CoCu$_{5}$Sn$_{6}$ in R$\bar{3}$, no. 148 by PBEsol → ΔH$_{f}$ -0.07 eV atom⁻¹
CsTlSe$_{2}$ in I4/mcm, no. 140 by WC → ΔH$_{f}$ -0.67 eV atom⁻¹
ZrTi2Nb2N5 in I4mm by optB88-vdW (remark: doubtful: it includes the strain energy of another functional's geometry) → ΔH$_{f}$ -1.66 eV atom⁻¹
Ca$_{4}$GeTe$_{5}$ in I4, no. 79 by PET-OMAD-S (machine-learned potential) → ΔH$_{f}$ -1.32 eV atom⁻¹
Hg2MnTcF12 in C2/m by r2SCAN+D3(BJ) → ΔH$_{f}$ -2.18 eV atom⁻¹
Sc$_{7}$Hf$_{2}$ in P$\bar{3}$1m, no. 162 by LDA (remark: doubtful: it includes the strain energy of another functional's geometry) → ΔH$_{f}$ 0.09 eV atom⁻¹
LaAlSiO$_{5}$ in C2/c, no. 15 by PBEsol+D3 → ΔH$_{f}$ -3.25 eV atom⁻¹
Ti2SbTe2 in R-3m, sheet, 1 layer by LDA (remark: doubtful: it includes the strain energy of another functional's geometry) → ΔH$_{f}$ -0.56 eV atom⁻¹
Rb$_{2}$TaCl$_{6}$ in Fm$\bar{3}$m, no. 225 by PET-MAD-S 1.6 (machine-learned potential) → ΔH$_{f}$ -1.91 eV atom⁻¹ [experiment: Rb2TaCl6 (phase not stated): formation enthalpy -1669 kJ/mol (single crystal, 298 K)]
Sc3RhGaAl2Sn2 in Amm2 by LAK (remark: doubtful: it includes the strain energy of another functional's geometry) → ΔH$_{f}$ -0.63 eV atom⁻¹
Zn$_{2}$SiF$_{8}$ in C2/m, no. 12 by r²SCAN → ΔH$_{f}$ -2.91 eV atom⁻¹
Mg$_{5}$Rh$_{6}$Cu in Immm, no. 71 by PET-MAD-S 1.6 (machine-learned potential) → ΔH$_{f}$ -0.38 eV atom⁻¹
La$_{4}$YGa$_{5}$ in P4/mmm, no. 123 by SOGGA (remark: doubtful: it includes the strain energy of another functional's geometry) → ΔH$_{f}$ -0.57 eV atom⁻¹
TaAlCo$_{4}$ in F$\bar{4}$3m, no. 216 by r²SCAN → ΔH$_{f}$ -0.10 eV atom⁻¹
Nb4Ru5Ir in P-1 by LDA (remark: doubtful: it includes the strain energy of another functional's geometry) → ΔH$_{f}$ -0.22 eV atom⁻¹
Ta$_{4}$Mo$_{3}$ in C2/m, no. 12 by HSE06 (remark: doubtful: it includes the strain energy of another functional's geometry) → ΔH$_{f}$ -0.20 eV atom⁻¹
ScRuIn in P-62m by HSE06 (remark: doubtful: it includes the strain energy of another functional's geometry) → ΔH$_{f}$ -0.45 eV atom⁻¹
U$_{3}$O$_{8}$ in Cmmm, no. 65 by r²SCAN → ΔH$_{f}$ -3.43 eV atom⁻¹ [experiment: U3O8 (alpha): formation enthalpy -3574.8 kJ/mol, or -3.3682 eV/atom (298 K)]
ordered BaHf$_{0.5}$Zr$_{0.25}$Ti$_{0.25}$S$_{3}$ in I4mm, no. 107 by LDA → ΔH$_{f}$ -1.94 eV atom⁻¹
LaFe2PN in Cmcm by r2SCAN+rVV10 → ΔH$_{f}$ -0.73 eV atom⁻¹
MgZnGe$_{3}$O$_{8}$ in Cm, no. 8 by LDA (remark: doubtful: it includes the strain energy of another functional's geometry) → ΔH$_{f}$ -2.16 eV atom⁻¹
Ca$_{3}$Pt$_{4}$Si$_{2}$ in C2/m, no. 12 by PBEsol → ΔH$_{f}$ -0.93 eV atom⁻¹
Pd$_{10}$Pb$_{2}$BiSb in I4/mmm, no. 139 by r²SCAN → ΔH$_{f}$ -0.30 eV atom⁻¹
RuPtNi$_{2}$ in P4/mmm, no. 123 by HSE06 (remark: doubtful: it includes the strain energy of another functional's geometry) → ΔH$_{f}$ 0.11 eV atom⁻¹
Ni$_{2}$Al$_{2}$Se$_{5}$ in P$\bar{3}$m1, no. 164, nanosheet, number of layers: 1 by r2SCAN+rVV10 (remark: not the ground state; doubtful) → ΔH$_{f}$ -0.59 eV atom⁻¹
LaSc$_{2}$Rh$_{9}$ in C2/m, no. 12 by WC (remark: doubtful: it includes the strain energy of another functional's geometry) → ΔH$_{f}$ -0.51 eV atom⁻¹
YPtAl in Pnma, no. 62 by MACE-MPA-0 (machine-learned potential) → ΔH$_{f}$ -1.17 eV atom⁻¹
Cd3Zn2TeSe4 in Cm by r2SCAN+D3(BJ)-ATM → ΔH$_{f}$ -0.71 eV atom⁻¹
K2Li2ThS4 in C2/m by GAM (remark: doubtful: it includes the strain energy of another functional's geometry) → ΔH$_{f}$ -1.36 eV atom⁻¹
TaWN in P4/nmm, no. 129 by HSE06 (remark: doubtful: it includes the strain energy of another functional's geometry) → ΔH$_{f}$ -0.79 eV atom⁻¹
LiAgAl$_{2}$Se$_{4}$ in I$\bar{4}$, no. 82 by PET-OMAD-S (machine-learned potential) → ΔH$_{f}$ -0.81 eV atom⁻¹
Fe$_{2}$PdMn$_{6}$ in C2/m, no. 12 by PBEsol (remark: not the ground state; doubtful) → ΔH$_{f}$ 0.05 eV atom⁻¹